Calculated properties

* ordered Hf0.5Zr0.5O2 (P2_1), 4 + 4 superlattice: hybrid DFT (HSE06) mean separation ⟨d⟩ between hafnium and its 7 closest neighbors 2.156 Å, mean separation ⟨d⟩ between zirconium and its 7 closest neighbors 2.166 Å